Within r²SCAN, CaMg2Ti2O7 (space group Cmc21) is found to have a bulk modulus of 170 GPa. Within r2SCAN+rVV10, Ba2CeS4 (space group Pbam) is found to have a ⟨q_Bader⟩(Ba) of 1.47 e, a ⟨q_Bader⟩(Ce) of 1.99 e and a ⟨q_Bader⟩(S) of -1.23 e. Y3Ag3TeS8 (space group R-3m) was studied in r²SCAN, where its S 3p electron count per atom (filled states) equals 4.8 and its mean energy of the filled sulfur 3p states measured from the valence band edge equals -2.61 eV. Within r²SCAN, lisitsynite (KSi2BO6) is found to have an E_above_hull of 0.0 meV/atom, an energy of cohesion of 6.19 eV/atom and a D_calc of 2.74 g/cc. ScFe4Sn6 (space group I-42m) was studied in r²SCAN, where its bulk modulus B0 equals 76 GPa. Within r2SCAN+U, quadruple perovskite TmCu3Mn4O12 (space group Im-3) is found to have an O 2p electron count per atom (filled states) of 5.0 and an occupied O 2p band center relative to the Fermi level of -4.33 eV. Within r2SCAN+rVV10, C8H9N5O2S (space group P-1) is found to have a formation energy from the elements of -0.1 eV/atom. Ba4BiI5 (space group Immm) was studied in r2SCAN+rVV10, where its E_above_hull equals 35 meV/atom, its energy of cohesion equals 3.73 eV/atom, its D_calc equals 4.79 g/cc and its formation energy with SOC equals -1.838 eV/atom. Zr2AuAl (space group P4/mmm) was studied in r²SCAN, where its Zr 4d electron count per atom (filled states) equals 3.2, its occupied Zr 4d band center relative to the Fermi level equals -1.92 eV, its Au 5d electron count per atom (filled states) equals 9.5, its occupied Au 5d band center relative to the Fermi level equals -5.13 eV, its Al 3p electron count per atom (filled states) equals 2.3 and its occupied Al 3p band center relative to the Fermi level equals -2.66 eV. Ca3Ag2Ge3 (space group Cmcm) was studied in r²SCAN, where its Ag 4d electron count per atom (filled states) equals 9.8, its occupied Ag 4d band center relative to the Fermi level equals -5.10 eV, its Ge 4s electron count per atom (filled states) equals 1.6, its occupied Ge 4s band center relative to the Fermi level equals -8.23 eV, its Ge 4p electron count per atom (filled states) equals 3.7 and its occupied Ge 4p band center relative to the Fermi level equals -2.06 eV. Within r²SCAN, La2Pt2Al (space group C2/c) is found to have a ρλ along the worst axis of 26.9 ×10⁻¹⁶ Ω m². Within r2SCAN+U shifted to the HSE06 gap, LiNi2P3O10 (space group P21/m) is found to have a RI (long-wavelength limit) of 1.68, an ion-clamped dielectric constant of 2.82, a real refractive index (589 nm) of 1.69, an optical birefringence (λ → ∞) of 0.015, a birefringence (λ = 589 nm) of 0.016 and a Vd of 68. Within r²SCAN, BiNb6Te8 (space group P-3) is found to have a magnetization M of 0.0 μB per atom. Within r²SCAN, SrPd4Au8 (space group I4/mmm) is found to have a DOS at EF with SOC of 0.36 per eV per atom. Na3DyCl6 (space group P21/c) was studied in r2SCAN+rVV10 (remark: 4f levels left out), where its dE_g/dP equals -25.1 meV/GPa, its computed volume deformation potential of the band gap aV equals 0.61 eV, its computed hydrostatic deformation potential of the lowest direct gap (dE/d ln V) equals 0.74 eV and its bulk modulus equals 24.5 GPa. Within r²SCAN, Ta3Ni20B6 (space group Fm-3m) is found to have an imaginary part of the dielectric constant due to interband transitions at 3 eV of 19 and an imaginary part of the dielectric constant due to interband transitions at 5 eV of 9.2. CaAu6Ge2 (space group P4/mmm) was studied in r²SCAN, where its ρλ along the worst axis equals 16.5 ×10⁻¹⁶ Ω m². C8H16Br4S4Sn (space group Cmcm) was studied in r2SCAN+rVV10, where its S 3p electron count per atom (filled states) equals 4.1, its Br 4p electron count per atom (filled states) equals 5.4 and its mean energy of the filled bromine 4p states measured from the valence band edge equals -1.75 eV. Y2Co2In (space group Cmmm) was studied in r²SCAN, where its first-neighbor distance r(Co–Co) equals 2.22 Å, its shortest Co–In bond length equals 2.92 Å and its shortest Y–Co bond length equals 2.93 Å. Within r²SCAN, Na3U3NpN8 (space group R-3m) is found to have a local magnetic moment on Np of -1.11 Bohr magnetons. Pd12PtZn3 (space group P4/mmm) was studied in r²SCAN, where its imaginary part of the dielectric constant due to interband transitions at 0.5 eV equals 93, its imaginary part of the dielectric constant due to interband transitions at 0.75 eV equals 70, its imaginary part of the dielectric constant due to interband transitions at 1 eV equals 51, its imaginary part of the dielectric constant due to interband transitions at 1.25 eV equals 33, its imaginary part of the dielectric constant due to interband transitions at 1.5 eV equals 25 and its imaginary part of the dielectric constant due to interband transitions at 2 eV equals 16. NaBeAsO4 (space group I-4) was studied in r²SCAN, where its As 4s electron count per atom (filled states) equals 0.6, its mean energy of the filled arsenic 4s states measured from the valence band edge equals -8.09 eV, its As 4p electron count per atom (filled states) equals 1.2, its mean energy of the filled arsenic 4p states measured from the valence band edge equals -4.33 eV, its O 2p electron count per atom (filled states) equals 5.0 and its mean energy of the filled oxygen 2p states measured from the valence band edge equals -1.86 eV. Mo4MnSiB2 (space group I4/mcm) was studied in r²SCAN, where its G equals 150 GPa, its E equals 378 GPa, its Poisson ratio (ν) equals 0.26, its D_calc equals 8.37 g/cc, its bulk modulus equals 265 GPa and its universal anisotropy index A^U equals 0.28. Mg2InGa (space group Fm-3m) was studied in r²SCAN, where its small-sphere absorption in water over the 400–700 nm range equals 9.3 μm²/μm³ and its small-sphere absorption in water over the 700–1350 nm range equals 0.40 μm²/μm³.